Task: estimate the r2SCAN result for the (10-14) surface of niobium molybdenum carbide NbMoC2 [R-3m].
Answer: vacuum work function 4.05 eV

Task: estimate the r2SCAN result for the (110) surface of LuNbOs2 [Fm-3m].
Answer: vacuum work function 4.18 eV